Formula; Space group; Functional; Result; experiment
Sc3FeC4 (scandium iron carbide); No. 71; r²SCAN; "partial DOS of Sc 3d states at E_F per eV and Sc atom 0.35; partial DOS of Fe 3d states at E_F per eV and Fe atom 1.50; partial DOS of C 2p states at E_F per eV and C atom 0.13"; -
Ca3YCo8P8 (calcium yttrium cobalt phosphide); No. 123; r²SCAN; "shortest Co–P bond length 2.22 Å; shortest Ca–P bond length 2.98 Å; shortest Y–P bond length 2.98 Å"; -
YPtGe (yttrium platinum germanide); No. 187; r²SCAN; "width of the photon-energy range with hyperbolic dispersion 0.00 eV; mean imaginary part of the interband dielectric function from 800 to 2500 nm 16"; -
CsNaPtP2 (cesium sodium platinum phosphide); No. 63; r²SCAN+rVV10; "c-axis hole mass m_h,c 0.14 m_0; m_h* along b 3.4 m_0; m_h* (∥ a) 6.5 m_0"; -
Na2Mg(SO4)2·4H2O; No. 14; r²SCAN shifted to the HSE06 gap; "refractive index extrapolated to infinite wavelength 1.51; ion-clamped dielectric constant 2.27; optical constant n at 589 nm 1.51; long-wavelength Δn 0.009; Δn at 589 nm 0.009; Abbe's number 88"; refractive index 1.486 (bloedite, at 589 nm), size of the birefringence 0.004 (bloedite, single crystal, at 589 nm)
cubic quadruple perovskite Mn7PbO12; -; r²SCAN+U; "size of the spin moment per manganese atom with spin-orbit interaction included 3.41 Bohr magnetons; total spin magnetic moment with spin-orbit coupling 26.99 μB per formula unit"; -
TlSnBr3 (thallium tin bromide); No. 161; r²SCAN+rVV10 shifted to the HSE06 gap; "E_onset (direct absorption, α = 1/μm) 3.58 eV; computed absorption onset energy minus bandgap 0.21 eV; E_onset (direct absorption, α = 10/μm) 3.67 eV; direct absorption coefficient at 589 nm 0.00 per μm; η_max of an ideal 0.5 μm thick solar cell (direct transitions only) 0.9 %"; -
KHoC2O6; No. 15; r²SCAN; "O 2p electron count per atom (filled states) 4.8; DOS-weighted average of E − E_VBM over occupied O 2p states -3.12 eV"; -
CaTa2O11P2; No. 15; r²SCAN; volume 13 A^3/atom; -
RbCdSnCl5 (rubidium cadmium tin chloride); No. 15; r²SCAN+rVV10; "Sn 5p electron count per atom (filled states) 1.3; Cl 3p electron count per atom (filled states) 5.6; DOS-weighted average of E − E_VBM over occupied Cl 3p states -2.80 eV"; -
Ti4CN3; No. 221; r²SCAN; "interband contribution to ε_2 at 0.5 eV 33; interband contribution to ε_2 at 0.75 eV 13; interband contribution to ε_2 at 1 eV 9.2; interband contribution to ε_2 at 1.25 eV 5.8; interband contribution to ε_2 at 1.5 eV 4.9; interband contribution to ε_2 at 2 eV 4.0"; -
NaYAt4; P2/m; r²SCAN+rVV10; "Bader volume averaged over Na sites 10.1 Å³; Bader volume averaged over Y sites 16.8 Å³; Bader volume averaged over At sites 55.7 Å³"; -
Rb2HCl; R-3m; r²SCAN+rVV10; "in-plane electron effective mass m*_ab 0.55 m_0; electron effective mass m_e* along the c direction 0.46 m_0"; -
C7H5Cl2NO; P-1; r²SCAN+rVV10; "average partial charge on carbon by Bader partitioning 0.13 e; average partial charge on hydrogen by Bader partitioning 0.20 e; average partial charge on oxygen by Bader partitioning -0.76 e; average partial charge on nitrogen by Bader partitioning -0.65 e; average partial charge on chlorine by Bader partitioning -0.24 e"; -
NbSeS; No. 164; r²SCAN+rVV10; volume 21 A^3/atom; -
Bi3AlTe6 (bismuth aluminum telluride); No. 36; r²SCAN+rVV10; "energy above hull (E_hull) 106 meV per atom; cohesive energy (E_coh) 2.87 eV per atom; volumetric mass density 6.88 g/cm3; SOC-corrected formation energy -0.161 eV per atom"; -